DFT (r2SCAN) run on orthorhombic MnMoN2(011) surface (space group Pbcm) (remark: perhaps lowered by a distortion) finished: E_surf = 2.35 J/m2
DFT (r2SCAN) run on Sc3Ni2Si3 (space group Cmcm) finished: density = 4.47 g/cm3, E_hull (compound itself excluded from the hull) = -3 meV/atom, cohesive energy of the solid = 5.33 eV/atom, DOS at the Fermi level = 0.31 per eV per atom
r2SCAN+rVV10 run on monoclinic Ag2CdGeSe3S(11-2) surface (space group Cm) finished: VBM depth below vacuum (semi-local functional) = 5.49 eV, semilocal EA = 4.98 eV
DFT (r2SCAN) run on orthorhombic La2AlS (space group Cmcm), neutral vacant aluminum site, Al-rich conditions finished: E_form = 1.47 eV
DFT (r2SCAN) run on orthorhombic KPd5Sb3 (space group Cmcm) finished: incompressibility = 87 GPa
hybrid DFT (HSE06) run on hexagonal BaGa(BO3)F2 (space group P63/m) finished: calculated energy band gap = 7.21 eV
DFT (r2SCAN) run on cubic La4Pb3 (space group I-43d) finished: elastic shear modulus = 27 GPa, Young's modulus = 68 GPa
DFT (r2SCAN) run on trigonal LiCaNi2Ge2 (space group P-3m1) finished: volume = 16.1 Å³/atom
DFT (r2SCAN) run on rhombohedral ordered Hf0.75Zr2.25O(10-14) surface (space group R32) finished: E_surf = 2.06 J/m2
DFT (r2SCAN) run on cubic Tl3TaS4 (space group I-43m), neutral vacant sulfur site, S-rich conditions finished: E_form = 4.20 eV
DFT (r2SCAN) run on Ti4VAl2CN2 (space group R3m) finished: net magnetic moment μ = 0.00 Bohr magnetons per atom
the study of doping limits (r2SCAN, against HSE06's band edges) run on tetragonal AgZn2AlTe4 (space group I-42m) finished: n-type doping limit below the CBM = 0.778 eV, E_F − E_V at the p-type doping limit = 0.24 eV
r2SCAN+rVV10 run on monoclinic Mg2HgSe3 (space group Cc) finished: elastic shear modulus = 15 GPa, Young's modulus = 42 GPa
DFT (r2SCAN) run on ErPtP (space group P-6m2) finished: elastic shear modulus = 51 GPa, Young's modulus = 138 GPa
DD-RSH-CAM run on tetragonal KBe4P3 (space group P4/mmm) finished: calculated energy band gap = 1.51 eV
hybrid DFT (HSE06) run on monoclinic CuAlTeS (space group Cc) finished: calculated energy band gap = 2.51 eV
r2SCAN, against HSE06's band edges run on ferroelectric orthorhombic ZrO2, oxygen-site nitrogen finished: defect capture barrier E_b (classical) = 1.25 eV, acceptor PL peak energy = 2.26 eV
band alignment in G0W0 (on r2SCAN's bands) run on orthorhombic Ca3PbSe4(010) surface (space group Pmmm) (remark: from the mean of two faces 0.6 eV apart) finished: G0W0 ionization potential = 5.38 eV, G0W0 electron affinity of the most stable surface = 2.49 eV
DFT (r2SCAN) run on orthorhombic La2RuN3 (space group Immm) finished: elastic shear modulus = 84 GPa, Young's modulus = 215 GPa
learned potential, on a structure that it relaxed and DFT didn't run on monoclinic Y6Pd2C(10-1) surface (space group C2/m) finished: E_ads of CO (MLIP energy and geometry, no DFT relaxation) = -3.38 eV
RPBE run on Hf2ZnN (space group Cmcm), (010) surface, slab: large finished: RPBE ΔE_ads(*S) = -2.48 eV
the study of doping limits (r2SCAN+rVV10, against HSE06's band edges) run on tetragonal ordered Mg0.2Zn0.8Se (space group I-4) finished: E_F − E_V at the p-type doping limit = -0.29 eV, n-type doping limit below the CBM = 0.03 eV
DFT (r2SCAN) run on rhombohedral NaCu4Sb2 (space group R-3m) finished: formation energy per atom = -0.13 eV/atom
DFT (r2SCAN) run on CsCl-type SmRh(111) surface finished: vacuum work function = 3.14 eV